NiSi [Pnma], randomly placed Ag atoms on Ni sites, 3.1 per 100 lattice sites, or 6% of the Ni sites | PBEsol | shortest Ag–Ag distance 2.71 angstrom | minimum interatomic distance r_min for Ag-Ni pairs 2.62 angstrom | minimum interatomic distance r_min for Ag-Si pairs 2.37 angstrom | shortest Ni–Ni distance 2.55 angstrom | minimum interatomic distance r_min for Ni-Si pairs 2.17 angstrom | shortest Si–Si distance 2.47 angstrom